HSE06 on r2SCAN geometries run on orthorhombic Pmc2₁ MgZnO2 with Sb at 2.6×10²¹ cm⁻³ on 12.5% of Zn sites, long-range-ordered alloy, q = 0 dopant with periodic images, r2SCAN lattice of the undoped host, site point group m, no SOC (remark: not checked against measurements; the host is distorted throughout the cell; another form is close in energy, and other methods may prefer it) finished: computed mean energy of the minority-spin Sb s level in the gap (above the valence band edge) = 1.69 eV, computed bottom of the minority-spin Sb s level in the gap (above the valence band edge) = 1.60 eV, computed top of the minority-spin Sb s level in the gap (above the valence band edge) = 1.76 eV, filling of the minority-spin Sb s level in the gap = 100 %, share on Sb of the minority-spin Sb s level in the gap = 29 %